Simulation summary

TM gives CdGaAlSTe3 (P1) a cell volume per atom of 29.3 Å^3/atom.